α-cristobalite SiO2(101) with 4.9 single silanols per nm², Al atom (in C4H10AlO; bonded to O and C, and to 2 O of the surface) of the adsorbed product of the step O-H* + AlMe2(OiPr) → O-AlMe(OiPr)* + CH4, coverage 0.61 per nm²; r²SCAN+rVV10 (remark: the product may have lower forms); d(Al–O): 1.74 Å; d(Al–C): 1.94 Å; minimum Al–O bond distance to the substrate: 1.73 Å; maximum bond length r_max(Al–O_surf): 1.99 Å; height relative to the topmost heavy atom of the surface before adsorption: 0.9 Å
bare C54-TiSi2(001), Al atom (bonded to O and 2 C, and to Si and 2 Ti of the surface) of intact adsorbed AlMe2(OiPr), coverage 0.64 per nm²; r²SCAN+rVV10 (remark: the thin slab distorts; the surface is metastable, as it has a lower form; a bond of the surface opens); d(Al–O): 1.89 Å; shortest Al–C bond length: 2.05 Å; length of the longest aluminum–carbon bond: 2.09 Å; Al(adsorbate)-Si(surface) bond distance: 2.60 Å; minimum Al–Ti bond distance to the substrate: 2.92 Å; maximum bond length r_max(Al–Ti_surf): 3.01 Å
clean RuAl(110) slab, Al atom (in C4H10AlO; bonded to O and C, and to 2 Ru of the surface) of reacted AlMe2(OiPr) (split into C4H10AlO (on Al and Ru) and CH3 (on Ru)), 1.00 nm⁻² coverage; r²SCAN+rVV10 (remark: other products may be lower); d(Al–O): 1.84 Å; d(Al–C): 1.96 Å; Al(adsorbate)-Ru(surface) bond distance: 2.53 Å; height relative to the topmost heavy atom of the surface before adsorption: 2.0 Å
clean α-Al₂O₃(0001) slab, surface Al atom (bonded to 3 O, and to F of the adsorbate; 0.2 Å above the adsorbate-free surface's top heavy atom) beside intact adsorbed SF6, 0.73 nm⁻² coverage; r²SCAN+rVV10; d(Al–O): 1.70 Å; substrate–adsorbate bond distance d(Al–F): 2.03 Å
sinoite (Si₂N₂O), aluminum-aluminum pair (Al_Si–Al_Si), charge state -1, C1 symmetry; RPBE at r²SCAN's lattice; Al-O bond distance at the defect site: 1.720 Å
bare Si(100) in the p(2×2) buckled-dimer reconstruction, Al atom (in C4H10AlO; bonded to O and C, and to Si of the surface) of reacted AlMe2(OiPr) (split into C4H10AlO (on Si) and CH3 (on Si)), 0.85 nm⁻² coverage; r²SCAN+rVV10 (remark: other products may be lower); d(Al–O): 1.84 Å; d(Al–C): 1.94 Å; Al(adsorbate)-Si(surface) bond distance: 2.39 Å; height relative to the topmost heavy atom of the surface before adsorption: 1.0 Å
CoSi₂(111) (bare, Si-Co-Si termination), Al atom (bonded to O and 2 C, and to Co of the surface) of intact adsorbed AlMe2(OiPr), 0.91 nm⁻² coverage; r²SCAN+rVV10 (remark: at best metastable, as a reacted form is lower); d(Al–O): 1.91 Å; d(Al–C): 1.98 Å; Al(adsorbate)-Co(surface) bond distance: 2.61 Å; height relative to the topmost heavy atom of the surface before adsorption: 2.0 Å
bare TiN(100), Al atom (bonded to O and 2 C, and to N of the surface) of intact adsorbed AlMe2(OiPr), coverage 0.86 per nm²; r²SCAN+rVV10; d(Al–O): 1.79 Å; shortest Al–C bond length: 1.98 Å; length of the longest aluminum–carbon bond: 1.99 Å; Al(adsorbate)-N(surface) bond distance: 1.92 Å; height relative to the topmost heavy atom of the surface before adsorption: 2.0 Å